Simulation summary

Compound; Case; Theory; Remark; Result
AsH3 adsorbed on amorphous SiO2 with 4.1 OH per nm²; coverage 0.69 per nm², intact; RPBE-D3//r2SCAN+rVV10; "the same calculation in r2SCAN+rVV10 missed its lab check; one small patch, and a learned potential made the glass; the surface is metastable, as it has a lower form"; adsorption energy (negative if bound) -0.43 eV
butanal adsorbed on hydroxylated α-Al2O3(0001), with 15.3 bridging OH per nm²; coverage 0.73 per nm², intact; HSE06-D3//r2SCAN+rVV10; not checked against measurements; adsorption energy (negative if bound) -0.72 eV
atomic H adsorbed on Si(100)-(2×1), with one Br on each dimer atom; coverage 0.85 per nm²; rev-vdW-DF2//r2SCAN+rVV10; "not checked against measurements; a bond of the surface opens"; "adsorption energy (negative if bound) -1.30 eV; adsorption energy (against half a free H2 molecule) 1.12 eV"
N2 on the (10-15) surface of ruthenium; -; optB88-vdW//rev-vdW-DF2; the same calculation in rev-vdW-DF2 missed its lab check; "adsorption energy (negative if bound) -0.90 eV; formation energy (against NH3(g) and H2(g)) 0.65 eV"
H2 adsorbate on hydroxylated monoclinic HfO2(-111) with surface densities of 2.3 nm⁻² terminal OH, 2.3 nm⁻² bridging OH and 2.3 nm⁻² H2O; undissociated, 0.76 molecules/nm²; ωB97M-V//r2SCAN+rVV10; not checked against measurements; adsorption energy (negative if bound) -0.15 eV
AlF on the (321) surface of molybdenum; -; optB88-vdW//rev-vdW-DF2; the same calculation in rev-vdW-DF2 missed its lab check; "adsorption energy (negative if bound) -2.96 eV; formation energy (against Al(s), HF(g) and H2(g)) -3.12 eV"
AlMe3 adsorbed on amorphous Si3N4 with 4.3 F and 4.3 NH per nm²; undissociated, 0.86 molecules/nm²; HSE06-D3//r2SCAN+rVV10; "not checked against measurements; one small patch, and a learned potential made the glass; counts from the monomer, though the vapour can be largely dimers; the surface is metastable, as it has a lower form"; adsorption energy (negative if bound) -1.17 eV